First-principles data

r2SCAN meta-GGA run on VMo4 (C2/m) finished: N(EF) = 0.50 per eV per atom
r2SCAN meta-GGA run on Cu6 La1 Zn6 (Immm, No. 71) finished: N(EF) = 0.42 per eV per atom
r2SCAN meta-GGA run on Ni2TaGa (P63/mmc) finished: N(EF) = 0.57 per eV per atom
r2SCAN meta-GGA run on Cu1 Si2 Sr1 Zn1 (I-4m2, No. 119) finished: N(EF) = 0.24 per eV per atom
r2SCAN meta-GGA run on Ba3 Pt2 Sn4 (C2/m, No. 12) finished: N(EF) = 0.47 per eV per atom
r2SCAN meta-GGA run on Gd2 In1 (P63/mmc, No. 194) finished: N(EF) = 0.85 per eV per atom
r2SCAN meta-GGA run on Mg2Au3Al2 (C2/m) finished: N(EF) = 0.32 per eV per atom
r2SCAN meta-GGA run on Ag1 Au1 Mg4 Pd2 (R-3m, No. 166) finished: N(EF) = 0.33 per eV per atom
r2SCAN meta-GGA run on Nb1 Ni1 Y1 (Pmmn, No. 59) finished: N(EF) = 0.73 per eV per atom
r²SCAN+rVV10 run on Ni1 Te1 Zn1 (R3m, No. 160) finished: N(EF) = 0.56 per eV per atom
r2SCAN meta-GGA run on Sc1 Sn2 Zr2 (P4/mbm, No. 127) finished: N(EF) = 0.56 per eV per atom
r2SCAN meta-GGA run on Cu1 Ni1 Zn2 (P4/mmm, No. 123) finished: N(EF) = 0.42 per eV per atom
r2SCAN meta-GGA run on YRhC2 (Amm2) finished: N(EF) = 0.18 per eV per atom
r2SCAN meta-GGA run on Ca2 P1 Pd1 (P21/m, No. 11) finished: N(EF) = 0.59 per eV per atom
r2SCAN meta-GGA run on SrMgAu (Pnma) finished: N(EF) = 0.57 per eV per atom
r2SCAN meta-GGA run on Ca1 Cu1 Si3 Sr1 (Fmmm, No. 69) finished: N(EF) = 0.14 per eV per atom
r2SCAN meta-GGA run on MgIn6Ga8 (R-3) finished: N(EF) = 0.43 per eV per atom
r2SCAN meta-GGA run on Ta6VMo5 (Immm) finished: N(EF) = 0.63 per eV per atom
r2SCAN meta-GGA run on Hf1 La1 Pt1 (P4/nmm, No. 129) finished: N(EF) = 0.75 per eV per atom
r2SCAN meta-GGA run on S2 Sc2 Y1 (R-3m, No. 166) finished: N(EF) = 0.78 per eV per atom
r2SCAN meta-GGA run on Ir3 La1 P2 (C2/m, No. 12) finished: N(EF) = 0.22 per eV per atom
r2SCAN meta-GGA run on Cr1 Pd14 Te1 (P4/mmm, No. 123) finished: N(EF) = 1.15 per eV per atom
r2SCAN meta-GGA run on Sc3 Zn8 (Immm, No. 71) finished: N(EF) = 0.48 per eV per atom
r2SCAN meta-GGA run on Ga1 Nb1 Rh1 Ru1 (I-4m2, No. 119) finished: N(EF) = 0.29 per eV per atom